compound & space group & case & theory & lowest empty d level relative to the conduction band minimum (G0W0 on top of r²SCAN) [eV] \\
\hline
tavorite LiFe(PO$_4$)(OH) & - & - & spin-polarised G₀W₀@r2SCAN & 0.00 \\
corundum-type Cr$_2$O$_3$ & - & - & spin-polarised G₀W₀@r2SCAN & 0.00 \\
rutile FeF2 & P42/mnm & start: r²SCAN & spin-polarised G₀W₀@r2SCAN & 0.79 \\
CrTaO4 & Cmmm & start: r²SCAN & spin-polarised G₀W₀@r2SCAN & 0.00 \\